First-principles data

Formula, Symmetry, Case, Method, Remark, Result
α-cristobalite SiO2(101) with 4.9 single silanols per nm², -, "C atom (in C4H11N2Sb; bonded to 2 H and N) of the adsorbed product of the step O-Sb(NMe2)2* + H → O-Sb(NMe2)(NMeCH2)* + H2 (earlier: Sb(NMe2)3 binds at O-H and loses NMe2 as HNMe2), coverage 0.61 per nm²", r2SCAN+rVV10, the product may have lower forms, bond length d(C-H) 1.08 Å; bond length d(C-N) 1.36 Å; vertical position with respect to the top non-H surface atom prior to adsorption 1.5 Å
oxygen interstitial near the heterointerface of an amorphous Hf₀.₅Zr₀.₅O₂ film on amorphous SiO₂, -, "1.2 Å into the amorphous Hf0.5Zr0.5O2 from interface 1, bonded to 3 Zr at charge +1, bonded to 3 Zr at charge -2", r²SCAN, one site in one model; the glass itself may hold the carrier; includes a wider rearrangement of the stack; the defect moves or rebonds away from this site; not converged with the cell's size; the same calculation in HSE06 missed its lab check, "Et − Ev (0/-2), a-Hf₀.₅Zr₀.₅O₂ 0.75 eV"
IrO2, P42/mnm, "Y migration by the vacancy mechanism, on Ir's site, paired with a vacancy of Ir, rich limits set by the pure elements or spontaneous vacancies, ignoring other compounds", PBEsol on r2SCAN geometries, the same calculation in r2SCAN missed its lab check; a structure wasn't relaxed in its final electronic state; diffusion in real samples may be far faster, diffusion activation energy at the equilibrium vacancy concentration under Ir-rich conditions 7.23 eV; diffusion activation energy at the equilibrium vacancy concentration under O-rich conditions 4.58 eV
amorphous InGaZnO₄ (a-InGaZnO₄), -, "Ga atom (bonded to 3 O and 1 H; to 4 O without the defect; 1.44 Å from the defect) at an O vacancy with one H 2.4 Å away (charge -1; as H on metal; the missing O was bonded to 3 In and 1 Ga; the metals nearest to the vacant site are Ga at 1.4 Å, In at 1.9 Å, In at 2.1 Å, In at 2.5 Å and Ga at 3.4 Å)", LAK on r2SCAN geometries, "such values missed their lab check; a learned potential made the glass; it may ionize in a larger cell; metals trap two of the electrons, and in HSE06 such forms are almost never as stable as charge +1", NQCC C_Q for Ga-71 7.3 MHz
vacuum-separated Hf₀.₅Zr₀.₅O₂ (100) slab containing 6 cation planes and constructed from the non-centrosymmetric orthorhombic structure (space group Pca2_1), -, "polar axis c, Hf and Zr in alternate planes, with 2 HCl taken up on each face per 26 Å² cell", r2SCAN on r2SCAN+rVV10 geometries, not checked against measurements; the bare film is only metastable, "mean HCl uptake energy per molecule, relative to the adsorbate-free film (negative if downhill) -1.288 eV"
the reaction Pt(CH3)3(Cp)* + O* → Pt(CH2)(CH3)2(Cp)* + OH* on Pt(111), -, -, r2SCAN+rVV10//rev-vdW-DF2, "this method puts whole depositions too far uphill; an adsorbate's ring lies on the surface, and has nearly left its metal", "surface reaction energy ΔE, each adsorbate in its own cell -1.79 eV"
InGaZnO₄ in the R3m structure with 11.1% B occupancy of the Zn positions (dopant density 1.4×10²¹ cm⁻³), -, "crystal with Ga and Zn in separate layers, periodic array of neutral dopants, at the undoped r2SCAN lattice, site symmetry m, no spin-orbit coupling", HSE06 on r2SCAN geometries, "not checked against measurements; another form is close in energy, and other methods may prefer it", "energy shift of the top of the valence band on doping, with the cores of the host atoms lined up -0.063 eV; VBM spectral weight 65 %; B contribution to the valence band maximum 0.0 %; CBM energy of the doped crystal relative to the pristine CBM, after alignment at the host cores -0.224 eV; remaining spectral weight at the bottom of the conduction band 97 %; CBM weight on B 0.7 %"
amorphous InGaZnO_x (In/Ga/Zn molar ratio 2/1/1), -, "O atom (bonded to 2 Ga and 2 Zn; 2.82 Å from the defect) at an O vacancy with one H 3.1 Å away (charge -1; as H on metal; the missing O was bonded to 1 Ga and 2 Zn; the metals nearest to the vacant site are Zn at 1.6 Å, Ga at 1.6 Å, Zn at 2.2 Å, Zn at 2.6 Å and In at 3.3 Å)", r²SCAN, "not checked against measurements; a learned potential made the glass; the structure isn't a minimum in HSE06; it may ionize in a larger cell; metals trap two of the electrons, and in HSE06 such forms are almost never as stable as charge +1; without the cell's charged background, about 0.2 eV higher per unit of positive charge; with the core hole its sign may differ", initial-state chemical shift of the O 1s binding energy from its mean in the defect-free film 0.92 eV; initial-state oxygen 1s core-electron binding energy minus that of the same atom without the defect -0.04 eV
rutile TiO2, P42/mnm, "Tc on Ti's site, charge -2, spin 3/2, about Cs symmetry, nucleus: O with 2 Ti at 1.87 to 2.01 Å and 1 Tc at 1.97 Å, 1.97 Å from the atom with the most spin", PBEsol on HSE06 geometries, this charge is never the stable one, "¹⁷O isotropic hyperfine coupling constant 3.79 MHz; axial component of the ¹⁷O hyperfine tensor, (A∥ − A_iso)/2 0.72 MHz; e²qQ/h for ¹⁷O -1.96 MHz; spin density integrated over the atom's Voronoi cell 0.081 electrons"
a-Al₂O₃ with 7.2 surface OH sites per nm², -, "loss peak (mostly the O-H stretch of hydrogen-bonded OH bonded to two Al; the higher in wavenumber of 2 such) in the infrared difference spectrum (after less before, reacting groups only, field normal to the surface, 20 cm-1 line width) of the step O-H* + HfCl4 → O-HfCl3* + HCl, 1.1 nm² cell", r2SCAN+rVV10, "such values missed their lab check in r2SCAN+rVV10; one small patch, and a learned potential made the glass; other bonds also changed, which the equation doesn't show; the product may have lower forms", ν̃_harm 3563 cm⁻¹
protonolysis reaction HfF₄ + CH₃CH(CH₃)OH → Hf(CH₃CH(CH₃)O)F₃ + HF in the gas phase, -, -, transition-state theory with Eckart tunneling on PBE0-D3(BJ)//ωB97X-D3(BJ), "the same calculation in ωB97M-V missed its lab check on rates; overstated, as the saddle lies below the reactants", log10(k∞/cm³ molecule⁻¹ s⁻¹) at 100 °C -13.6; log10(k∞/cm³ molecule⁻¹ s⁻¹) at 200 °C -13.8; log10(k∞/cm³ molecule⁻¹ s⁻¹) at 300 °C -14.0; log10(k∞/cm³ molecule⁻¹ s⁻¹) at 400 °C -14.2
OsSi, "Pm3̄m, cubic", defect pair of the O interstitial and a Si monovacancy (Oᵢ–V_Si), GGA-PBEsol, not checked against measurements, "E_f − E_f(O_Si) 0.12 eV; formation energy relative to the most stable O site in the extreme Os-rich limit, where a native defect has zero formation energy 0.12 eV; formation energy relative to the most stable O site in the extreme Si-rich limit, where a native defect has zero formation energy 4.19 eV; relative formation energy of O (most stable site = 0) at chemical potentials midway between the two limits 1.89 eV"
reaction Cu(dmap)2* → Cu(dmap)* + dmap* on Al/Cu-terminated θ-CuAl2(101), -, dmap: 1-dimethylamino-2-propoxide, harmonic transition-state theory on rev-vdW-DF2, this method missed its lab check on barriers; it probably has a faster way to split, log10 of the backward rate constant in site⁻¹ s⁻¹ at 300 °C and unit coverages -1.1; log10 of the reactive sticking coefficient at 300 °C 0.0
c-BP, -, "Mo at the B position (MoB), neutral, 1 unpaired electron", r²SCAN, "rough, as its electronic state depends on the k-points", d(Mo–P) for the 4 closest P atoms 2.24 Å; stretching force constant between molybdenum and each of its 4 nearest phosphorus atoms 17.6 eV/Å²
hexagonal GeO₂, -, "Hf at the Ge position (HfGe), charge +1, spin 1/2, about C1 symmetry, nucleus: Ge with 4 O at 1.73 to 1.76 Å, 3.59 Å from the atom with the most spin", DD-PBE0 on HSE06 geometries, -, nuclear quadrupole coupling constant CQ of ⁷³Ge -18.7 MHz; spin density integrated over the atom's Voronoi cell -0.001 electrons
wurtzite GaN, "P6₃mc, hexagonal", "defect pair of Ge at the Ga position and Li at the Ga position (GeGa–LiGa), charge +1, spin 1, about C1 symmetry, nucleus: Ga with 4 N at 1.92 to 1.95 Å, 3.88 Å from the atom with the most spin", r2SCAN on HSE06 geometries, -, e²qQ/h for ⁶⁹Ga 11.4 MHz; spin density integrated over the atom's Voronoi cell -0.007 electrons
3R-MoS₂, "R3m, rhombohedral", Sr at the Mo position (SrMo), DD-RSH-CAM, -, zero-phonon line for electron capture in charge state -1 0.67 eV; reorganisation energy λ for electron capture by a centre of charge -1 0.05 eV; emission peak energy for radiative electron capture in charge state -1 0.61 eV; luminescence band width at room temperature for capture of an electron by the defect with charge -1 0.13 eV
monoclinic HfO2, P21/c, "Mg on Hf's site next to interstitial H, net spin 1 μB at charge -2 and 0 μB at charge -3, in a metastable form at charge -2", HSE, one charge is never the lowest (negative U); the pair isn't bound at some charges; such energies were too low in their lab check, vertical photoionisation energy for electron release from charge state -3 4.30 eV
clean Au(100) surface after uptake of 8.9 H atoms/nm², -, 1.34 nm² cell, rev-vdW-DF2//r2SCAN+rVV10, r2SCAN+rVV10 missed its lab check on level shifts, electron work function 5.28 eV; work function shift with respect to the unmodified surface -0.02 eV
a single Nb adatom at a close-packed step of Ni(100), -, -, transition-state theory on RPBE, "the same calculation in r2SCAN+rVV10 missed its lab check on barriers; the adatom is metastable, as it's lower once it enters or rearranges the surface", rate constant k(25 °C) per path for hops along the step's lower edge 80000 s⁻¹; rate constant k(100 °C) per path for hops along the step's lower edge 2.7e+06 s⁻¹; rate constant k(250 °C) per path for hops along the step's lower edge 1.5e+08 s⁻¹; rate constant k(400 °C) per path for hops along the step's lower edge 1.4e+09 s⁻¹
F loss from RuF₅* to give RuF₄* and F* on the Al-terminated (100) facet of RuAl already carrying 22.3 Ru adatoms per nm², -, 1.07 nm² cell, optB88-vdW//rev-vdW-DF2, the same calculation in rev-vdW-DF2 missed its lab check on clean surfaces' barriers; the layer has a lower arrangement that the search missed; counts from the reactant's rearranged layer; the layer is metastable; further bonds break past the saddle, "saddle-point energy with respect to the gaseous reactant -5.39 eV; coverage-induced shift of the transition-state energy from its clean-surface value, both relative to the gas phase 3.18 eV"
gaseous ZnMe2(py), -, name: dimethyl(pyridine)zinc, G0W0@ωB97X-D3(BJ)//ωB97X-D3(BJ), -, "EB of occupied level 1 (numbered from the HOMO, degenerate levels grouped) 8.6 eV"
Si2N2O, Cmc21, "C on N's site next to O on N's site, charge +1, spin 1/2, about C1 symmetry, nucleus: N with 3 Si at 1.69 to 1.74 Å, 2.82 Å from the atom with the most spin", HSE, -, site-projected net spin of p character (PAW sphere) 0.021 electrons
free-standing (011̄1) film of 6 cation layers cut from hexagonal (P-3m1) La₂O₃, -, "indexed on a 3.9 × 3.9 × 6.1 Å cell, 2×1 cell, with 3 HF taken up on each face per 55 Å² cell", r2SCAN+rVV10, not checked against measurements, mean bond distance from surface O to its 3 nearest-neighbor cations 2.29 Å; average Bader charge of 3-fold coordinated surface O -1.33 e; mean bond distance from surface O to its 4 nearest-neighbor cations 2.40 Å; average Bader charge of 4-fold coordinated surface O -1.36 e; mean bond distance from surface O to its 5 nearest-neighbor cations 2.59 Å; average Bader charge of 5-fold coordinated surface O -1.38 e